Computed values

Ti5Co3 (P63/mcm), neutral Ti-on-Co antisite, 32-atom cell by r2SCAN → average displacement of first-nearest-neighbor atoms away from the defect site 0.100 Å, maximum displacement of a host atom from its unrelaxed position 0.187 Å
Sc3TaNb2C6 (C2/m), neutral Nb-on-Sc antisite (site 2 of 2), 36-atom cell by r2SCAN → average displacement of first-nearest-neighbor atoms away from the defect site -0.051 Å, maximum displacement of a host atom from its unrelaxed position 0.056 Å
YPt4GaAl2 (R-3m, no. 166), neutral Al on the Ga site (Al_Ga), 32-atom cell by r2SCAN → average displacement of first-nearest-neighbor atoms away from the defect site -0.012 Å, maximum displacement of a host atom from its unrelaxed position 0.018 Å
Ga8P6AsSb (Amm2, no. 38), neutral vacant P site (Vac_P) (site 3 of 3), 32-atom cell by r2SCAN → average displacement of first-nearest-neighbor atoms away from the defect site -0.076 Å, maximum displacement of a host atom from its unrelaxed position 0.409 Å